First-principles data

With PBEsol, we obtain for Pb substituting for Sn (site 2 of 2) in SnGeO4 [Pmmm] (1 in 6) an energy of substitution of 3.23 eV.
With PBEsol, we obtain for In at the Hg position (InHg) in tetragonal AgHg2AlS4 [I-42m] (on 1 of 8 sublattice sites) an energy of substitution of -0.19 eV.
Calculations on Al at the Zn position (AlZn) (site 2 of 2) in monoclinic Cd2Zn3S5 [C2] (on 1 of 9 sublattice sites) with PBEsol yield an energy of substitution of 0.59 eV.
Calculations on Si at the Ga position (SiGa) (site 5 of 6) in monoclinic InGa6As6Sb [Cm] (on 1 of 18 sublattice sites) with SevenNet-l3i5 (machine-learned potential) yield an energy of substitution of 0.84 eV.
With LDA, we obtain for Y at the Sr position (YSr) (site 3 of 3) in triclinic SrSiO3 [P-1] (on 1 of 6 sublattice sites) (remark: doubtful: it includes the strain energy of another functional's geometry) an energy of substitution of 1.43 eV.
With MS1, we obtain for Ge at the Sb position (GeSb) in rhombohedral Hf2CSb [R-3m] (on 1 of 7 sublattice sites) an energy of substitution of -0.11 eV.
Calculations on Al substituting for In in CuInTe2 [I-42d] (1 in 8) with PET-OMAD-S (machine-learned potential) yield an energy of substitution of -0.21 eV.
Calculations on Cl substituting for F in SrY2F8 [P4/mmm] (1 in 24) with SevenNet-l3i5+D3(BJ) (machine-learned potential) yield an energy of substitution of 2.51 eV.